Compound	Symmetry	System	Method	Result
TiHfSc<sub>4</sub>O<sub>10</sub>	Cm	neutral oxygen vacancy (V<sub>O</sub>) (site 5 of 10), periodic cell with 48 atoms	DFT (r2SCAN)	mean outward displacement of first-shell atoms from the defect site 0.001 Å; largest atomic shift in the host crystal 0.105 Å
Pt<sub>5</sub>Ba<sub>8</sub>	Amm2	neutral barium vacancy (V<sub>Ba</sub>) (4-fold site), periodic cell with 26 atoms	DFT (r2SCAN)	mean outward displacement of first-shell atoms from the defect site 0.300 Å; largest atomic shift in the host crystal 0.336 Å
Al<sub>2</sub>Cu<sub>5</sub>Ni	P4/mmm	neutral nickel-on-copper antisite defect (Ni<sub>Cu</sub>) (next to 4 Al and 8 Cu), periodic cell with 32 atoms	DFT (r2SCAN)	mean outward displacement of first-shell atoms from the defect site -0.015 Å; largest atomic shift in the host crystal 0.048 Å
Nb15In	Pm-3m	neutral In-on-Nb antisite (site 2 of 4), 32-atom cell	DFT (r2SCAN)	mean outward displacement of first-shell atoms from the defect site 0.029 Å; largest atomic shift in the host crystal 0.134 Å
BiLa<sub>14</sub>Mg	P4/mmm	neutral lanthanum vacancy (V<sub>La</sub>) (site 2 of 5), periodic cell with 32 atoms	DFT (r2SCAN)	mean outward displacement of first-shell atoms from the defect site -0.042 Å; largest atomic shift in the host crystal 0.425 Å
Pt<sub>3</sub>Ti<sub>2</sub>Hf<sub>3</sub>	P6<sub>3</sub>/mcm	neutral hafnium vacancy (V<sub>Hf</sub>), periodic cell with 32 atoms	DFT (r2SCAN)	mean outward displacement of first-shell atoms from the defect site 0.042 Å; largest atomic shift in the host crystal 0.104 Å
WNb<sub>3</sub>SeTe<sub>7</sub>	Cm	neutral tellurium vacancy (V<sub>Te</sub>) (site 3 of 7), periodic cell with 36 atoms	r²SCAN+rVV10	mean outward displacement of first-shell atoms from the defect site 0.310 Å; largest atomic shift in the host crystal 1.673 Å
Co<sub>8</sub>Nb<sub>3</sub>Ta	P3m1	neutral cobalt-on-niobium antisite defect (Co<sub>Nb</sub>) (next to 12 Co, 3 Nb and 1 Ta), periodic cell with 36 atoms	DFT (r2SCAN)	mean outward displacement of first-shell atoms from the defect site -0.045 Å; largest atomic shift in the host crystal 0.152 Å
Cd<sub>2</sub>Pb<sub>6</sub>SeTe<sub>7</sub>	Pm	neutral cadmium vacancy (V<sub>Cd</sub>) (next to 6 Te), periodic cell with 32 atoms	DFT (r2SCAN)	mean outward displacement of first-shell atoms from the defect site 0.062 Å; largest atomic shift in the host crystal 0.133 Å
LaHfNbN3	P21/m	neutral Nb vacancy, 24-atom cell	DFT (r2SCAN)	mean outward displacement of first-shell atoms from the defect site 0.121 Å; largest atomic shift in the host crystal 0.189 Å
AuRu<sub>2</sub>Ti<sub>3</sub>	P4/mmm	neutral gold vacancy (V<sub>Au</sub>), periodic cell with 24 atoms	DFT (r2SCAN)	mean outward displacement of first-shell atoms from the defect site -0.036 Å; largest atomic shift in the host crystal 0.061 Å
potassium calcium bromide (KCaBr<sub>3</sub>)	R-3	neutral bromine-on-calcium antisite defect (Br<sub>Ca</sub>), periodic cell with 30 atoms	DFT (r2SCAN)	mean outward displacement of first-shell atoms from the defect site 0.129 Å; largest atomic shift in the host crystal 0.201 Å
NbTi<sub>3</sub>ZrN<sub>5</sub>	R3m	neutral niobium-on-titanium antisite defect (Nb<sub>Ti</sub>) (site 1 of 3), periodic cell with 40 atoms	DFT (r2SCAN)	mean outward displacement of first-shell atoms from the defect site 0.042 Å
Fe5Pt6Ni	Cmmm	neutral Fe-on-Pt antisite (next to 6 Fe, 2 Ni and 4 Pt), 36-atom cell	DFT (r2SCAN)	mean outward displacement of first-shell atoms from the defect site -0.032 Å; largest atomic shift in the host crystal 0.076 Å
CoFeTa<sub>4</sub>	I422	neutral tantalum-on-iron antisite defect (Ta<sub>Fe</sub>), periodic cell with 24 atoms	DFT (r2SCAN)	mean outward displacement of first-shell atoms from the defect site 0.105 Å; largest atomic shift in the host crystal 0.132 Å
MgRh2PdB	P4/mmm	neutral Pd-on-Rh antisite, 30-atom cell	DFT (r2SCAN)	mean outward displacement of first-shell atoms from the defect site 0.029 Å; largest atomic shift in the host crystal 0.033 Å